Formula & System & Theory & Remark & Forward-rate isotope ratio, H over D, at T = 125 °C & Forward-rate isotope ratio, H over D, at T = 400 °C \\
\hline
Ge dangling bond back-bonded to three Ge atoms near the GeO$_{2}$/Ge(001) interface & 0.9 Å into the Ge from interface 1, total charge 0, reaction: Ge-Cl + H2O → Ge-OH + HCl & r2SCAN + harmonic transition-state theory & one path at one site in one model; only H's modes are counted, with one too many at the saddle; no tunnelling; not checked against measurements & 2.9 & 1.8 \\